Calculated properties

clean AlAs(110), reaction Si2H6(g) → SiH3* + SiH3* (dissociative adsorption; SiH3 goes to the Al atom and SiH3 to the As atom) at two bonded surface atoms (bare Al and bare As), 1.36 nm² cell; r2SCAN+rVV10; length of the new silicon–aluminum bond in the reaction product 2.46 Å; length of the new silicon–arsenic bond in the reaction product 2.34 Å